DFT results

Calculations on In2Zr3N in #213 with r²SCAN yield a shear modulus of 76 GPa and a Young's modulus (Y) of 193 GPa.

Calculations on chalcopyrite CuAlS2 in I-42d (temperature: 300, mass of: Al, mass: 63.5) with Boltzmann equation in the hybrid HSE06, with Al's mass set to 63.5 yield an average lattice thermal conductivity at room temperature from the Boltzmann transport equation (HSE06, mass of one element changed) of 7.87 W/mK, a maximum directional κ_lat at room temperature from the phonon BTE with HSE06 force constants and an artificial mass for one element of 8.06 W/mK, a smallest principal value of the HSE06 BTE lattice thermal conductivity tensor at room temperature with the mass of one element artificially altered of 7.78 W/mK, a κ_ph along the most conductive direction divided by κ_ph along the least conductive at room temperature (Peierls–Boltzmann equation, HSE06, one element's mass artificially changed) of 1.04, a directionally averaged lattice thermal conductivity of the isotopically pure crystal at room temperature from the Boltzmann transport equation using HSE06, with an altered atomic mass for one element of 7.91 W/mK and an average phonon linewidth-to-frequency ratio at room temperature from the HSE06 Boltzmann transport equation with the mass of one element altered of 3.24 %.